substrate-free (100) slab of 6 cation planes cut from body-centered tetragonal GaN (space group P42/mnm), 2×1 slab with H2O adsorbed on both sides, 4 per 35 Å² on each, indexed to a 5.5 × 5.5 × 3.2 Å cell; PBEsol on r²SCAN+rVV10 geometries (remark: not checked against measurements); energy with respect to bulk wurtzite (P63mc) and gas-phase H2O at 0 K: -115.8 meV per cation; parent-phase energy above bulk wurtzite (P63mc): 114.1 meV per cation